Nb₂Ru₄CuAl₃ (Amm2, No. 38), under biaxial strain of +0.8% in the (010) plane by r2SCAN => longest Ru bond length in the first coordination shell 3.134 Å, lattice strain perpendicular to the (010) planes -0.717 %
SnPtS₂Se₂ (P2/m, No. 10) by PBE+D3(BJ) => mean atomic volume 21.6 Å^3/atom
KLaRu₂O₆ (Amm2, No. 38), under biaxial strain of +4.5% in the (001) plane by MACE-MPA-0+D3(BJ) (machine-learned potential) => minimum optical phonon frequency ω_min at the Γ point (imaginary modes negative) 85.14 1/cm
LaNi2P2 (I4/mmm), -2% uniaxial strain along [110] by SCAN (remark: doubtful: it relaxed to a cell whose proportions differ from the given one's by over 8%) => density of states within about 0.2 eV of the Fermi energy 0.618 states/eV per atom, strain-induced change in total energy 2.286 meV/atom, σ (uniaxial, tension positive) -2.665 GPa
L10 NiCu by r2SCAN (remark: doubtful) => density of states within about 0.2 eV of the Fermi energy 1.036 states/eV per atom
MoV₃O₈ (C2/m, No. 12), under biaxial strain of -1.5% in the (001) plane by HSE06 => largest single-site spin moment (m_max) 1.335 μ_B
ordered W₀.₅Mo₀.₅Te₂, atomically thin sheet, strained +2% along both in-plane axes by r2SCAN => ionization potential (IP) 5.06 eV
CdGeBr6 (R3), on the lattice of CdSnBr6 by LDA => computed bandgap 1.14 eV